DFT results

We ran HSE06 on migration of the gallium interstitial in m-ZrO2 (path: the lowest for long-range travel along one line, charge +1) (remark: a rival form or path lies close; not checked against measurements) and found that its lowest principal component of the activation elastic dipole tensor, transition state minus the orientation average of the ground state (positive if the crystal expands) is -0.3 eV, its intermediate principal value of the saddle-point elastic dipole tensor relative to the orientation-averaged ground state (positive = expansive) is 14.0 eV and its largest eigenvalue of ΔPij = Pij(saddle) − ⟨Pij(ground state)⟩ averaged over orientations (positive for lattice expansion) is 19.1 eV.

We ran PBEsol on Hf migration by the interstitial mechanism in α-quartz SiO2 (P3221) (path: the lowest for long-range travel along one line, charge +4) (remark: depends on the cell's size; a rival form or path lies close; not checked against measurements) and found that its lowest principal component of the activation elastic dipole tensor, transition state minus the orientation average of the ground state (positive if the crystal expands) is -8.5 eV, its intermediate principal value of the saddle-point elastic dipole tensor relative to the orientation-averaged ground state (positive = expansive) is 3.6 eV and its largest eigenvalue of ΔPij = Pij(saddle) − ⟨Pij(ground state)⟩ averaged over orientations (positive for lattice expansion) is 7.5 eV.

When the boron–vacancy pair moving on the carbon sublattice in 4H-SiC (path: the lowest for long-range travel within one plane, charge +1) is calculated with PBEsol (remark: a rival form or path lies close; not checked against measurements), the lowest principal component of the activation elastic dipole tensor, transition state minus the orientation average of the ground state (positive if the crystal expands) is -10.9 eV, the intermediate principal value of the saddle-point elastic dipole tensor relative to the orientation-averaged ground state (positive = expansive) is -1.6 eV and the largest eigenvalue of ΔPij = Pij(saddle) − ⟨Pij(ground state)⟩ averaged over orientations (positive for lattice expansion) is 21.3 eV.

We ran PBEsol on the nitrogen–vacancy pair moving on the oxygen sublattice in monoclinic HfO2 (path: the lowest for long-range travel along one line, charge +1) (remark: a rival form or path lies close; not checked against measurements) and found that its lowest principal component of the activation elastic dipole tensor, transition state minus the orientation average of the ground state (positive if the crystal expands) is -8.0 eV, its intermediate principal value of the saddle-point elastic dipole tensor relative to the orientation-averaged ground state (positive = expansive) is -2.9 eV and its largest eigenvalue of ΔPij = Pij(saddle) − ⟨Pij(ground state)⟩ averaged over orientations (positive for lattice expansion) is 2.2 eV.

We ran r2SCAN on migration of the tin interstitial in cuprite Cu2O (path: the lowest for long-range travel, charge +2) (remark: a rival form or path lies close; not checked against measurements) and found that its lowest principal component of the activation elastic dipole tensor, transition state minus the orientation average of the ground state (positive if the crystal expands) is -10.6 eV, its intermediate principal value of the saddle-point elastic dipole tensor relative to the orientation-averaged ground state (positive = expansive) is -9.6 eV and its largest eigenvalue of ΔPij = Pij(saddle) − ⟨Pij(ground state)⟩ averaged over orientations (positive for lattice expansion) is -2.9 eV.

When migration of the boron interstitial in cubic Au (Fm-3m, #225) (path: the lowest for long-range travel) is calculated with RPBE (remark: the same calculation in PBEsol missed its lab check), the lowest principal component of the activation elastic dipole tensor, transition state minus the orientation average of the ground state (positive if the crystal expands) is -2.0 eV, the intermediate principal value of the saddle-point elastic dipole tensor relative to the orientation-averaged ground state (positive = expansive) is 4.9 eV and the largest eigenvalue of ΔPij = Pij(saddle) − ⟨Pij(ground state)⟩ averaged over orientations (positive for lattice expansion) is 4.9 eV.

We ran PBEsol on migration of the chromium interstitial in wurtzite GaN (P6_3mc, #186) (path: the lowest for long-range travel within one plane, charge +3) (remark: the supercell may bias an open shell's anisotropy; not checked against measurements) and found that its lowest principal component of the activation elastic dipole tensor, transition state minus the orientation average of the ground state (positive if the crystal expands) is 0.8 eV, its intermediate principal value of the saddle-point elastic dipole tensor relative to the orientation-averaged ground state (positive = expansive) is 6.7 eV and its largest eigenvalue of ΔPij = Pij(saddle) − ⟨Pij(ground state)⟩ averaged over orientations (positive for lattice expansion) is 11.5 eV.

We ran r2SCAN on the titanium–vacancy pair moving on the lanthanum sublattice in hexagonal La2O3 (path: the lowest for long-range travel within one plane, charge -2) (remark: not checked against measurements) and found that its lowest principal component of the activation elastic dipole tensor, transition state minus the orientation average of the ground state (positive if the crystal expands) is 5.0 eV, its intermediate principal value of the saddle-point elastic dipole tensor relative to the orientation-averaged ground state (positive = expansive) is 9.4 eV and its largest eigenvalue of ΔPij = Pij(saddle) − ⟨Pij(ground state)⟩ averaged over orientations (positive for lattice expansion) is 21.7 eV.

We ran RPBE on the rhenium–vacancy pair moving on the titanium sublattice in rocksalt TiN (Fm-3m, #225) (path: the lowest for long-range travel) (remark: a rival form or path lies close; not checked against measurements) and found that its lowest principal component of the activation elastic dipole tensor, transition state minus the orientation average of the ground state (positive if the crystal expands) is 4.7 eV, its intermediate principal value of the saddle-point elastic dipole tensor relative to the orientation-averaged ground state (positive = expansive) is 8.5 eV and its largest eigenvalue of ΔPij = Pij(saddle) − ⟨Pij(ground state)⟩ averaged over orientations (positive for lattice expansion) is 26.9 eV.

We ran r2SCAN on F migration by the vacancy mechanism in θ-Al2O3 (C2/m) (path: the lowest for long-range travel along one line, on O's site, paired with a vacancy of O, charge +3) (remark: the pair may not be bound; a rival form or path lies close; not checked against measurements) and found that its lowest principal component of the activation elastic dipole tensor, transition state minus the orientation average of the ground state (positive if the crystal expands) is -9.0 eV, its intermediate principal value of the saddle-point elastic dipole tensor relative to the orientation-averaged ground state (positive = expansive) is 6.7 eV and its largest eigenvalue of ΔPij = Pij(saddle) − ⟨Pij(ground state)⟩ averaged over orientations (positive for lattice expansion) is 11.8 eV.

When migration of the hafnium interstitial in zincblende SiGe (an ordered alloy, path: the lowest for long-range travel, charge +1) is calculated with r2SCAN (remark: a change of spin could lower the barrier; not checked against measurements), the lowest principal component of the activation elastic dipole tensor, transition state minus the orientation average of the ground state (positive if the crystal expands) is 1.0 eV, the intermediate principal value of the saddle-point elastic dipole tensor relative to the orientation-averaged ground state (positive = expansive) is 8.8 eV and the largest eigenvalue of ΔPij = Pij(saddle) − ⟨Pij(ground state)⟩ averaged over orientations (positive for lattice expansion) is 8.8 eV.

When Fe migration by the interstitial mechanism in beta-Si3N4 (P63/m) (path: the lowest for long-range travel along one line, charge +1) is calculated with HSE06 (remark: the supercell may bias an open shell's anisotropy; not checked against measurements), the lowest principal component of the activation elastic dipole tensor, transition state minus the orientation average of the ground state (positive if the crystal expands) is -1.3 eV, the intermediate principal value of the saddle-point elastic dipole tensor relative to the orientation-averaged ground state (positive = expansive) is -0.4 eV and the largest eigenvalue of ΔPij = Pij(saddle) − ⟨Pij(ground state)⟩ averaged over orientations (positive for lattice expansion) is 4.3 eV.

When the platinum–vacancy pair moving on the titanium sublattice in C54-TiSi2 (path: the lowest for long-range travel along one line) is calculated with r2SCAN (remark: a rival form or path lies close; not checked against measurements), the lowest principal component of the activation elastic dipole tensor, transition state minus the orientation average of the ground state (positive if the crystal expands) is 0.5 eV, the intermediate principal value of the saddle-point elastic dipole tensor relative to the orientation-averaged ground state (positive = expansive) is 7.9 eV and the largest eigenvalue of ΔPij = Pij(saddle) − ⟨Pij(ground state)⟩ averaged over orientations (positive for lattice expansion) is 18.2 eV.

When migration of the carbon interstitial in 3C-GaP (path: the lowest for long-range travel, charge 0) is calculated with PBEsol (remark: not checked against measurements), the lowest principal component of the activation elastic dipole tensor, transition state minus the orientation average of the ground state (positive if the crystal expands) is -8.0 eV, the intermediate principal value of the saddle-point elastic dipole tensor relative to the orientation-averaged ground state (positive = expansive) is 0.9 eV and the largest eigenvalue of ΔPij = Pij(saddle) − ⟨Pij(ground state)⟩ averaged over orientations (positive for lattice expansion) is 5.9 eV.

We ran r2SCAN on migration of the iron interstitial in c-In2O3 (path: the lowest for long-range travel, charge +3) (remark: the supercell may bias an open shell's anisotropy; not checked against measurements) and found that its lowest principal component of the activation elastic dipole tensor, transition state minus the orientation average of the ground state (positive if the crystal expands) is -2.0 eV, its intermediate principal value of the saddle-point elastic dipole tensor relative to the orientation-averaged ground state (positive = expansive) is 9.2 eV and its largest eigenvalue of ΔPij = Pij(saddle) − ⟨Pij(ground state)⟩ averaged over orientations (positive for lattice expansion) is 12.3 eV.

When migration of the bromine interstitial in diamond-cubic Ge (path: the lowest for long-range travel, charge +1) is calculated with HSE06 (remark: the same calculation in r2SCAN missed its lab check), the lowest principal component of the activation elastic dipole tensor, transition state minus the orientation average of the ground state (positive if the crystal expands) is -3.1 eV, the intermediate principal value of the saddle-point elastic dipole tensor relative to the orientation-averaged ground state (positive = expansive) is -0.6 eV and the largest eigenvalue of ΔPij = Pij(saddle) − ⟨Pij(ground state)⟩ averaged over orientations (positive for lattice expansion) is 9.7 eV.